{"formula": "In4Sn3O12(001) covered by rhombohedral Al2O3(0001)", "xc": "r2SCAN+rVV10", "work of separation (WoS) [J m⁻²]": 1.90, "minimum atom–atom distance between film and substrate [angstrom]": 1.77, "interface dipole (ID) [eV]": 0.47}
{"formula": "Fm-3m Ag(100) on Ia-3 Dy2O3(110)", "xc": "r2SCAN+rVV10", "remark": "this method failed a lab check: work of separation", "work of separation (WoS) [J m⁻²]": 0.91}
{"formula": "Y in place of Co at the interface of CoSi2(001) on Si(001), with half a plane of Co", "case": "1.69×10¹⁴ per cm²", "xc": "HSE06", "remark": "another sort of site lies lower; the contact is strongly strained; a lone dopant may differ; an idealized interface; the same calculation in r2SCAN failed its lab check", "energy of the dopant on an interfacial Co site with respect to the main interface site [eV]": 0.00, "energy change on moving from the main interface site to an interstitial site in the interface [eV]": -0.61, "energy for Co-site substitution in the CoSi2 interior with respect to the main interfacial site [eV]": 3.69}
{"formula": "I4/mmm In(110) on Imm2 SrSi6N8(100)", "xc": "r2SCAN+rVV10", "minimum atom–atom distance between film and substrate [angstrom]": 2.18, "interface dipole (ID) [eV]": -0.42}
{"formula": "HfGe2/AlGaAs2(110) interface", "xc": "r2SCAN", "interface energy per unit area [J m⁻²]": 0.74}
{"formula": "crystalline Mo3TaN4 on top of a-HfO2, with 4.5 interfacial O atoms per nm²", "xc": "r2SCAN with HSE06 band edges", "remark": "a learned potential made the glass; doubtful", "barrier height ΦBp [eV]": 3.161}
{"formula": "Ti on 3C-SiC(110)", "xc": "r2SCAN", "interface energy per unit area [J m⁻²]": 0.30}
{"formula": "hexagonal MoTe2(0001) covered by cubic GaN(110)", "xc": "r2SCAN+rVV10", "work of separation (WoS) [J m⁻²]": 0.49, "minimum atom–atom distance between film and substrate [angstrom]": 3.03, "interface dipole (ID) [eV]": 0.66}
{"formula": "Pm-3m MgAg(100) on P4/mmm NbRu(101)", "xc": "r2SCAN+rVV10", "work of separation (WoS) [J m⁻²]": 2.64, "minimum atom–atom distance between film and substrate [angstrom]": 2.72, "V_CPD [eV]": -0.33}
{"formula": "RhIn/GaN(0001) interface", "xc": "r2SCAN", "interface energy per unit area [J m⁻²]": 1.66}
{"formula": "MoSi2/InP(110) interface", "xc": "r2SCAN", "interface energy per unit area [J m⁻²]": 1.72}
{"formula": "P42/mnm IrO2(110) on P4/mmm K2PdCl4(001)", "xc": "r2SCAN+rVV10", "remark": "this method failed a lab check: work of separation", "work of separation (WoS) [J m⁻²]": 0.29}
{"formula": "InSb(110) on top of In4Te3(010)", "xc": "r2SCAN+rVV10 with HSE06 band edges", "barrier height for holes going from InSb to In4Te3 [eV]": 0.28, "barrier height for electrons going from In4Te3 to InSb [eV]": -0.09}
{"formula": "BaMoO4(001) covered by SrRuO3(010)", "xc": "r2SCAN+rVV10", "remark": "this method failed a lab check: work of separation", "work of separation (WoS) [J m⁻²]": 1.53}
{"formula": "BiOF(001) on top of TmNiSb(110)", "xc": "r2SCAN+rVV10 with HSE06 band edges", "remark": "4f levels left out", "barrier height for holes going from BiOF to TmNiSb [eV]": -3.03}
{"formula": "largely disordered Y3Mo on amorphous HfSiO4 with 4.5 O/nm² between them", "xc": "r2SCAN with HSE06 band edges", "remark": "a learned potential made the glass; doubtful", "barrier height ΦBp [eV]": 5.039}
{"formula": "Ge0.875Si0.125/Ge0.5Si0.5 heterojunction, (001) orientation, at the in-plane lattice constant of Ge0.5Si0.5", "xc": "HSE06 + spin-orbit coupling", "barrier height for electrons going from Ge0.875Si0.125 to Ge0.5Si0.5 [eV]": -0.204, "barrier height for holes going from Ge0.875Si0.125 to Ge0.5Si0.5 [eV]": 0.396, "theoretical band gap Eg of Ge0.875Si0.125 [eV]": 0.777, "theoretical band gap Eg of Ge0.5Si0.5 [eV]": 0.968}
{"formula": "a-SiO2/largely crystalline HfO2 stack with a dipole layer of 50% Dy/50% Zr oxide, 10.9×10¹⁴ cations cm⁻²", "xc": "r2SCAN", "remark": "a learned potential made the glass; this method failed its lab check", "ΔVT [V]": -0.297, "thickness increase [angstrom]": 3.846, "(E − E_crystalline oxide) per cation [eV]": 0.115}
{"formula": "ScVO4(110) covered by HfN(100)", "xc": "r2SCAN+rVV10", "minimum atom–atom distance between film and substrate [angstrom]": 1.97, "interface dipole (ID) [eV]": -2.89}
{"formula": "ZrRh3(100)/InN(10-10) contact", "xc": "r2SCAN+rVV10 with HSE06 band edges", "remark": "this method failed a lab check: a barrier's change between two metals on one substrate", "barrier height ΦBn [eV]": -0.76, "barrier height ΦBp [eV]": 1.44}
{"formula": "Ga0.5625Al0.4375Sb/In0.25Al0.375Ga0.375As0.0625Sb0.9375 heterojunction, (001) orientation, at the in-plane lattice constant of InAs0.5625Sb0.4375", "xc": "HSE06 + spin-orbit coupling", "barrier height for electrons going from Ga0.5625Al0.4375Sb to In0.25Al0.375Ga0.375As0.0625Sb0.9375 [eV]": -0.150, "barrier height for holes going from Ga0.5625Al0.4375Sb to In0.25Al0.375Ga0.375As0.0625Sb0.9375 [eV]": 0.030, "theoretical band gap Eg of Ga0.5625Al0.4375Sb [eV]": 0.824, "theoretical band gap Eg of In0.25Al0.375Ga0.375As0.0625Sb0.9375 [eV]": 0.704}
{"formula": "Cd0.5Mg0.5S0.4375Se0.5625/Cd0.6875Zn0.3125Se heterojunction, (001) orientation, at the in-plane lattice constant of InP", "xc": "HSE06 + spin-orbit coupling", "barrier height for electrons going from Cd0.5Mg0.5S0.4375Se0.5625 to Cd0.6875Zn0.3125Se [eV]": -0.405, "barrier height for holes going from Cd0.5Mg0.5S0.4375Se0.5625 to Cd0.6875Zn0.3125Se [eV]": -0.648, "theoretical band gap Eg of Cd0.5Mg0.5S0.4375Se0.5625 [eV]": 2.609, "theoretical band gap Eg of Cd0.6875Zn0.3125Se [eV]": 1.556}
{"formula": "MgGeAs2(110) covered by BeO(10-10)", "xc": "r2SCAN+rVV10", "work of separation (WoS) [J m⁻²]": 0.80, "minimum atom–atom distance between film and substrate [angstrom]": 2.05, "interface dipole (ID) [eV]": -0.51}
{"formula": "Ti2AlC/Ga2AsP(001) interface", "xc": "r2SCAN with HSE06 band edges", "remark": "this method failed a lab check: a barrier's change between two contacts on one III–V crystal; this method failed a lab check: a barrier's change between two nitrides or other such compounds on Si or Ge", "barrier height ΦBn [eV]": 0.78, "barrier height ΦBp [eV]": 1.03}
{"formula": "SrSnO3(001) covered by Pt5Se4(001)", "xc": "r2SCAN+rVV10", "minimum atom–atom distance between film and substrate [angstrom]": 2.14, "interface dipole (ID) [eV]": 0.78}
{"formula": "HfS2(0001) covered by hexagonal La(0001)", "xc": "r2SCAN+rVV10", "remark": "this method failed a lab check: work of separation", "work of separation (WoS) [J m⁻²]": 2.31}
{"formula": "β-In0.5Al1.5O3/β-AlGaO3 heterojunction, (010) orientation, at the in-plane lattice constant of β-Ga2O3", "xc": "a dielectric-dependent hybrid + spin-orbit coupling", "barrier height for electrons going from β-In0.5Al1.5O3 to β-AlGaO3 [eV]": 0.270, "theoretical band gap Eg of β-In0.5Al1.5O3 [eV]": 6.079, "theoretical band gap Eg of β-AlGaO3 [eV]": 6.116}
{"formula": "ZnGeAs2(110) covered by Ta2C(0001)", "xc": "r2SCAN+rVV10", "remark": "this method failed a lab check: work of separation", "work of separation (WoS) [J m⁻²]": 3.24}
{"formula": "LiYF4(112)/TiAl(101) interface", "xc": "r2SCAN+rVV10", "interface distance d_int [angstrom]": 1.84}
{"formula": "Ru5Si3(010)/Cu2MgSiSe4(010) contact", "xc": "r2SCAN+rVV10 with HSE06 band edges", "remark": "this method failed a lab check: a barrier's change between two metals on one substrate", "barrier height ΦBn [eV]": 1.23, "barrier height ΦBp [eV]": 0.89}
{"formula": "crystalline NbTiN2 on amorphous ZrO2 with 7 O/nm² between them", "xc": "r2SCAN", "remark": "a learned potential made the glass; this method failed its lab check", "EWF [eV]": 5.005}
{"formula": "PdTe2 on GaAs(001)", "xc": "r2SCAN with HSE06 band edges", "remark": "this method failed its lab check", "barrier height ΦBn [eV]": 0.57, "barrier height ΦBp [eV]": 0.66}